Calculated properties

When the aqueous cleavage of the Si-N bond of SiF3-NHSiH3 (a cluster model of silicon nitride) by HF (2 further explicit waters, etchant at 1 mol/L, associative path) is calculated with ωB97M-V/SMD//B3LYP-D4 (remark: this method missed its lab check; the change with temperature is unreliable; rough, as its top isn't a saddle; ωB97M-V's Si-N barriers are far below those from measured etch rates), the maximum Gibbs energy rise from the reactants or any minimum to a later transition state at 80 °C is 45.0 kJ mol⁻¹ and the log10 of the reaction rate per bond in 1/s from the Eyring equation at 80 °C with 1 M etchant is 6.2.

When the recoil ejection of F from the surface of GaN(10-10) with a single F on each outermost Ga and a single H on each outermost N (outermost F atom with 1 F-Ga bond to the surface, 6.153 eV recoil along the outward surface normal, 0.99 nm² cell, 0 K, single trajectory) is calculated with r2SCAN molecular dynamics, the potential energy gain after 7.09 fs is 1.33 eV, the potential energy gain after 15.47 fs is 2.95 eV, the potential energy gain after 24.47 fs is 4.01 eV, the potential energy gain after 37.97 fs is 4.75 eV, the potential energy gain after 52.97 fs is 5.13 eV and the potential energy gain after 69.47 fs is 5.37 eV.

When a Ga atom (neighbours O at 1.85, 1.87 and 1.89 Å; nearest metal Zn at 2.89 Å; 1.78 Å from the defect) with the most spin in its sphere at an O vacancy with one H 3.6 Å away (charge 0; as H on metal; the missing O was bonded to 3 In and 1 Ga; the metals nearest to the vacant site are Zn at 1.7 Å, Ga at 1.8 Å, In at 2.5 Å, Zn at 2.9 Å and Zn at 3.5 Å) in non-crystalline In–Ga–Zn oxide with [In]:[Ga]:[Zn] = 3:1:2 is calculated with LAK on r2SCAN geometries (remark: a learned potential made the glass; this form is never the stable one in HSE06), the site-projected s spin magnetisation (PAW sphere) is 0.082 electrons, the p-orbital spin population in the atom's PAW sphere is 0.092 electrons and the d-orbital spin population in the atom's PAW sphere is 0.010 electrons.

We ran DD-PBE0 on HSE06 geometries on Zn on B's site in BN in F-43m (charge 0, spin 1/2, about C3v symmetry, nucleus: B with 4 N at 1.53 to 1.57 Å, 1.53 Å from the atom with the most spin, mean of 3 alike) and found that its isotropic component of the boron-11 hyperfine interaction is -15.3 MHz, its ¹¹B anisotropic hyperfine constant b (A∥ = a + 2b) is 1.52 MHz, its ¹¹B quadrupolar coupling constant CQ is 0.33 MHz and its spin density integrated over the atom's Voronoi cell is -0.005 electrons.

When a regular Hf-O bond in the near-interface region of HfO2 on the (001) surface of Si (1.7 Å into the amorphous HfO2 from interface 1, the upper (001) face of Si against HfO2, total charge 0, reaction: among the atoms of Hf-O + H2O, a step that breaks Si-O, Hf-O and O-H and forms Si-O, Si-O and O-H) is calculated with r²SCAN (remark: one path at one site in one model; a more direct path may be much lower; more than one step, with one saddle converged; not checked against measurements), the forward reaction barrier is 1.52 eV and the energy of the transition state relative to the final state is 0.09 eV.

When the reaction Rh(EtCp)(CO)2* + O* → Rh(CO)2* + cyclo[C(CH2CH3)(O)CHCHCHCH]* on Rh(111) precovered with 7.6 O per nm² (1.57 nm² surface supercell) is calculated with harmonic transition-state theory on RPBE//rev-vdW-DF2 (remark: the layer rearranges into a higher form than its reference, and a lower one may exist; the layer has a lower arrangement that the search missed; the barrier may be too high, as the path starts above the reactants' lowest state; the search may have missed a lower arrangement of the layer; the path may rise further; the barrier may be too low, as DFT didn't follow the whole path; a lower path may have been missed; only an estimate, as no saddle converged; may be too fast, as any rise to the separated fragments isn't counted), the log10 of the forward rate coefficient in s⁻¹ per surface site at 200 °C, for unit coverages of the reactants is -23.5, the log10 of the forward rate coefficient in s⁻¹ per surface site at 300 °C, for unit coverages of the reactants is -17.3 and the log10 of the forward rate coefficient in s⁻¹ per surface site at 400 °C, for unit coverages of the reactants is -12.9.

We ran HISS on an O vacancy with added N near the interface of amorphous HfO2 on amorphous In3GaZn2O8 (0.5 Å into the amorphous In3GaZn2O8 from interface 1) (remark: one site in one model; a lower structure may be missing; the passivant doesn't stay bonded at the defect; includes a wider rearrangement of the stack; not checked against measurements) and found that its reaction energy for defect passivation using N2 molecules as source or sink of atoms, Fermi level at the middle of the amorphous In3GaZn2O8 band gap (exothermic negative) is 0.34 eV and its ΔE_pass for NH3 → passivated defect + 3/2 H2, EF at midgap of a-In3GaZn2O8 (negative = exothermic) is 1.56 eV.

We ran r²SCAN on Zn2SnO4 (P4122) doped to 3.1×10²¹ cm⁻³ with Cl on the O sublattice (6.25% of sites) (periodic array of neutral dopants, site beside 3 Zn and 1 Sn, at the undoped r2SCAN lattice, no spin-orbit coupling) (remark: the same calculation in HSE06 missed its lab check) and found that its increase in the optical gap ΔEg,opt (undoped host, rigid bands, equal electron density) is 1.912 eV, its electron optical mass (pristine host, rigid-band model, same carrier concentration) is 0.591 m_0 and its unscreened free-carrier plasma energy from rigid filling of the undoped host's conduction bands to the same electron concentration is 2.68 eV.

We ran LAK on r2SCAN geometries on a Ga atom (bonded to 4 O; 3.21 Å from the defect) at an O vacancy holding one H (charge +1; as H on metal; the missing O was bonded to 1 Ga and 3 Zn; nearest metals Ga at 1.8 Å, Zn at 2.1 Å, Zn at 2.6 Å, Zn at 2.8 Å and Ga at 3.2 Å) in amorphous Ga-Zn-O with Ga:Zn = 1:5 (remark: such values missed their lab check; a learned potential made the glass) and found that its NQCC C_Q for Ga-71 is -11.0 MHz.

When the gas-phase ligand exchange MoCl5 + Al(C2H5)3 → Mo(C2H5)Cl4 + Al(C2H5)2Cl is calculated with ωB97X-D3(BJ), the length of the reacting Mo–Cl bond in the first reactant is 2.28 angstrom, the first-reactant Mayer bond order for the Mo–Cl bond that undergoes reaction is 1.13, the Hirshfeld charge of Mo in the first reactant is 0.65 e, the length of the reacting Al–C bond in the second reactant is 1.96 angstrom, the Mayer bond order of the reacting Al-C bond in the second reactant is 1.03 and the Hirshfeld charge of the aluminum atom in the second reactant is 0.57 e.

We ran r²SCAN on a complex of one oxygen vacancy and 2 hydrogen atoms near the interface of Si4O5N2 on Si(001) (in the amorphous Si4O5N2, 4.7 Å away from interface 1) (remark: one site in one model; its depth differs with its charge; this method missed its lab check) and found that its Si–H separation at charge state 0 is 1.467 angstrom, its harmonic wavenumber of the Si-H stretching vibration for charge state 0 is 2306 cm^-1, its fundamental Si-H stretch frequency (anharmonic), charge state 0 is 2243 cm^-1, its harmonic Si-D stretch wavenumber at charge state 0 is 1659 cm^-1 and its anharmonic Si–D stretching-mode wavenumber (q = 0) is 1626 cm^-1.

When amorphous Ti35Al15N50 with one added Ge atom (relaxation started from the biggest holes in the network, averaged over sites) is calculated with r²SCAN (remark: not checked against measurements; a learned potential made the glass), the dissolution energy relative to bulk Ge is 1.46 eV.

We ran r2SCAN ΔSCF on r2SCAN+rVV10 geometries on a Cl atom (bonded to Zr; one of 4 alike) of intact adsorbed ZrCl4 on F-terminated amorphous SiO2 (4.1 F nm⁻²) (adsorption density 0.69 nm⁻²) (remark: its lab check passed, but had no case like this; one small patch, and a learned potential made the glass; the surface is metastable, as it has a lower form) and found that its binding energy Eb of the chlorine 2p3/2 level with respect to the vacuum level of the surface without adsorbates (calibrated to one measured line) is 205.23 eV.

When an O atom (neighbours Ga at 1.85 Å (which has 4 O), Zn at 2.04 Å (4 O), In at 2.07 Å (5 O); 1.38 Å from the defect) at an O vacancy (charge +2; the missing O was bonded to 2 In and 1 Ga; nearest metals Ga at 2.0 Å, In at 2.4 Å, In at 2.4 Å, Zn at 3.1 Å and Ga at 3.3 Å) in non-crystalline In–Ga–Zn oxide with [In]:[Ga]:[Zn] = 2:1:2 is calculated with LAK with a full core hole on r2SCAN geometries (remark: such values missed their lab check; a learned potential made the glass), the O K-edge NEXAFS onset shift referenced to the same atom without the defect is -0.22 eV and the ΔE_centroid (O K-edge XAS, relative to the same atom without the defect) is 0.48 eV.

We ran r2SCAN ΔSCF on a Ga atom (with a share of the trapped electrons; neighbours O at 1.93, 1.97 and 2.00 Å; nearest metal Ga at 3.08 Å; 2.16 Å from the defect) at interstitial H (charge -1; as a hydroxyl; nearest metals Ga at 2.2 Å, Ga at 2.3 Å, In at 2.7 Å, Ga at 3.3 Å and Ga at 3.6 Å) in amorphous In-Ga oxide (In:Ga = 1:5) (remark: not checked against measurements; a learned potential made the glass; the structure isn't a minimum in HSE06; it may ionize in a larger cell; metals trap two of the electrons, and in HSE06 such forms are almost never as stable as charge +1; without the cell's charged background, about 0.2 eV higher per unit of positive charge) and found that its Ga 2p BE shift vs. mean Ga BE of the defect-free film is -1.44 eV.

When I trapped at a vacancy of Ti in TiC in Fm-3m (I next to 6 C, including the vacancy's formation, I taken from HI with release of H2, removed Ti referred to the pure element) is calculated with r²SCAN (remark: not checked against measurements), the dissolution energy neglecting zero-point vibrations is 10.40 eV and the zero-point-corrected energy of solution ΔE_sol is 10.42 eV.

We ran r2SCAN-D4//ωB97X-D3(BJ) on the gas-phase conversion of ZrF4 to Zr(SiCl3)F3 via silylation by Si2Cl6 with release of SiCl3F (remark: not checked against measurements; an atom bridges the metal and another atom in the product) and found that its ΔHr(T = 298 K) is 74.3 kJ mol⁻¹.

We ran r²SCAN on an O atom (bonded to 3 In and 1 Ga at 1.86 to 2.43 Å) in non-crystalline In–Ga–Zn oxide with [In]:[Ga]:[Zn] = 4:1:1 (no defects, quench #6) (remark: such values missed their lab check; a learned potential made the glass; the sign means little, as η is near 1) and found that its ¹⁷O NMR quadrupolar coupling parameter C_Q is -2.65 MHz and its electric field gradient asymmetry parameter is 0.96.

We ran HSE on Ca on Al's site next to Li on Al's site in wurtzite AlN in P63mc (in its lowest form at each charge) (remark: not checked against measurements) and found that its relaxation volume in charge state 0 is 13.9 Å³, its rate of change of formation energy with (001) in-plane biaxial tensile strain at charge 0 is -246 meV/%, its minimum ∂E_form/∂ε over orientations, uniaxial tension along [100] with lateral relaxation, charge state 0 is -157 meV/% and its strain derivative of the defect formation energy for uniaxial stress along [100] (tensile strain positive), charge state 0, maximum over defect orientations is 34 meV/%.

When the Ru(CH3C(O)CHC(CH2)O) adsorbate on the RuAl(110) slab with a terminating layer of Al and Ru is calculated with RPBE//rev-vdW-DF2 (remark: the same calculation in rev-vdW-DF2 missed its lab check), the E_f (vs. Ru(s), CH4(g), H2O(g), H2(g)) is 7.49 eV.

When an O atom (bonded to 3 Ga at 1.86 to 1.99 Å) in amorphous Ga-Zn-O with Ga:Zn = 5:1 (no defects, quench #6) is calculated with HSE06 on r2SCAN geometries (remark: such values missed their lab check; a learned potential made the glass), the ¹⁷O NMR quadrupolar coupling parameter C_Q is 6.35 MHz.

We ran r2SCAN+rVV10 on perovskite BaZrO3 with 2 In for Zr and 1 O vacancy in 8 formula units (lowest arrangement found, stress-free, space group Pmm2, pseudocubic axes a ≤ b ≤ c) (remark: this method missed its lab check; the cell is polar, so this may be a frozen ferroelectric's response; its symmetry isn't settled) and found that its wavenumber of the soft transverse optical phonon polarised along a is 117 cm^-1, its frequency of the soft mode polarized along b is 20 cm^-1, its soft-mode frequency ωs in the c direction is 101 cm^-1, its soft-mode share of the a-axis lattice permittivity is 0.23, its soft-mode fraction of the ionic dielectric constant along b is 0.29 and its soft-mode fraction of the ionic dielectric constant along c is 0.37.

When an In atom (with a share of the trapped electrons; neighbours O at 2.16, 2.19, 2.20 and 2.30 Å; nearest metal In at 2.77 Å; 4.82 Å from the defect) at interstitial H (charge -1; as a hydroxyl; nearest metals In at 2.4 Å, In at 2.5 Å, In at 2.5 Å, In at 2.6 Å and Ga at 3.0 Å) in amorphous In-Ga-O with In:Ga = 2:1 is calculated with HSE06 ΔSCF on r2SCAN geometries (remark: not checked against measurements; a learned potential made the glass; metals trap two of the electrons, and in HSE06 such forms are almost never as stable as charge +1; includes a lasting rearrangement of the glass; without the cell's charged background, about 0.2 eV higher per unit of positive charge), the In 3d BE shift vs. mean In BE of the defect-free film is -0.17 eV.

When an N vacancy plus O close to the interface between Al2O3 and the (0001) face of Al0.25Ga0.75N (in the Al0.25Ga0.75N, 1.5 Å away from interface 1 with Al2O3, gallium face (0001)) is calculated with HSE (remark: one site in one model; the defect moves or rebonds away from this site; a lower state of another sort isn't counted; not checked against measurements), the Eb vs. free O atom (EF = EV of Al0.25Ga0.75N, positive when bound) is 4.04 eV.

We ran LAK on r2SCAN geometries on an O atom (bonded to 1 In and 1 Ga; 2.70 Å from the defect) at interstitial H (charge -1; as a hydroxyl; nearest metals Ga at 2.4 Å, Ga at 2.5 Å, Ga at 2.6 Å, Ga at 2.6 Å and In at 2.8 Å) in amorphous In-Ga-O with In:Ga = 1:2 (remark: such values missed their lab check; a learned potential made the glass; metals trap two of the electrons, and in HSE06 such forms are almost never as stable as charge +1; includes a lasting rearrangement of the glass) and found that its ¹⁷O NMR quadrupolar coupling parameter C_Q is -6.58 MHz.

We ran r²SCAN on the C_Si–V_N pair in β-silicon nitride in P63/m (on N bonded to 3 Si at 1.74 Å on average, magnetization 0 μB per cell at charge -1 and 1 μB per cell at charge -2, not the lowest-energy form at charge -2) (remark: such barriers missed their lab check, and real ones can be far lower) and found that its classical thermal barrier for electron capture from the 1D configuration-coordinate model, starting charge state -1 is 0.10 eV and its Marcus barrier for electron capture in charge state -1 is 0.10 eV.

When the reaction Al(C2H5)3* → Al(C2H5)2* + C2H5* on Al-terminated γ-TiAl(110) precovered with 6.6 I per nm² (1.37 nm² surface supercell) is calculated with rev-vdW-DF2 (remark: this method missed its lab check on clean surfaces' barriers; the surface itself rearranges; may include a further rebuilding of the surface; only an estimate, as no saddle converged), the transition-state energy relative to the adsorbed reactant is 1.39 eV and the apparent activation barrier, referenced to the gas-phase reactant is 0.65 eV.

We ran rev-vdW-DF2 on subsurface S_i in WSi2(112) (tetragonal, Si termination) (most stable subsurface site within 2.15 Å of the surface, 1.2 S per nm²) (remark: metastable, as a structure with a displaced host atom lies over 1 eV lower) and found that its maximal displacement magnitude among host atoms is 1.08 angstrom and its elastic strain energy stored in the host lattice is 4.73 eV.

We ran r2SCAN+rVV10 on B3-type AlN with cation-site occupancies of 25% Mg and 25% Ge (cell and ions relaxed to zero stress, single Al24Mg12Ge12N48 SQS cell) (remark: not checked against measurements) and found that its relative energy with respect to the wurtzite phase is 41.2 meV per formula unit.

When the reaction Si3H8* → SiH3SiH2* + SiH3* on Si-terminated PtSi(011) (axes b < a < c) precovered with 5.1 F per nm² (1.58 nm² cell) is calculated with rev-vdW-DF2 (remark: this method missed its lab check on clean surfaces' barriers; the barrier may be too high, as the path starts above the reactants' lowest state; the surface itself rearranges; the layer rearranges into a higher form than its reference, and a lower one may exist), the reverse activation energy relative to the separately adsorbed products is 3.80 eV and the apparent activation barrier, referenced to the gas-phase reactant is 2.93 eV.

We ran r²SCAN on the F_O–Ti_Zr pair in baddeleyite (zirconia) (most favourable atomic arrangement for each defect charge) (remark: not checked against measurements) and found that its defect relaxation volume in charge state -1 at EF = E_VBM is 0.6 Å³ and its relaxation volume (charge state -1, electron reservoir at the CBM) is 0.5 Å³.

We ran HSE06 on r2SCAN geometries on an O atom (bonded to 2 In and 2 Zn at 1.97 to 2.33 Å) in non-crystalline In–Ga–Zn oxide with [In]:[Ga]:[Zn] = 5:1:6 (no defects, quench #5) (remark: such values missed their lab check; a learned potential made the glass; the sign means little, as η is near 1) and found that its ¹⁷O NMR quadrupolar coupling parameter C_Q is -3.11 MHz.